| Compound | Symmetry | Case | Theory | Elastic Debye temperature [K] | observed |
|---|---|---|---|---|---|
| AlZn2Hf | P4/mmm | with the lattice vectors of HfZn2Ga | DFT-PBEsol | 389.6 | - |
| InNa3O2 | Pmmm | - | MACE-MPA-0 (machine-learned potential) | 338.5 | - |
| sodium bromide | P63/mmc | initialized in the P-62m phase | revPBE | 186.4 | NaBr (phase not stated): Debye temperature 225 K (limit as T approaches 0 K) |
| barium metagermanate | Amm2 | - | DFT-PBEsol | 314.9 | - |